Calculated properties

At the DFT (PBEsol) level, the (010) surface of Ga2AlP2As [Imm2] (film 7.8 angstroms in thickness) shows an ionization energy of 5.32 eV. At the MACE-MPA-0 (machine-learned potential) level, W3Ag2 [Fmmm] (remark: without LO-TO splitting) shows a highest Γ-point phonon frequency of 147 cm-1. At the SevenNet-0 (machine-learned potential) level, Ti3CN2 [P-3m1] shows a volume of 9.8 Å³/atom. At the AM05 level, the neutral H interstitial (H_{i}) in CuAu-ordered Ga0.5Al0.5N (32-site supercell, all Δμ = 0 relative to the elemental phases) (remark: doubtful: it includes the strain energy of another functional's geometry) shows an E_form of 3.11 eV. According to DFT (PBE), La4Te3SO4 [Cm] has an average nearest-neighbor distance for sulfur atoms of 2.510 Å and an average nearest-neighbor distance for tellurium atoms of 2.701 Å. According to r2SCAN meta-GGA, ordered Ge0.0625Si0.9375 [Cm] has a theoretical largest eigenvalue gap in the neighborhood of the Fermi level of 0.369 eV and a theoretical E_LUMO − E_HOMO of 0.369 eV. At the DFT (PBEsol) level, O-site N (N_{O}) in barium zirconium tin oxide Ba2ZrSnO6 [Fm-3m] (1-in-24 replacement) shows a total spin moment per cell of 1 μB and a largest single-site spin moment (m_max) of 0.473 μB. At the DFT (PBE) level, In2AlGaN4 [P3m1] shows a theoretical band gap of 0.66 eV.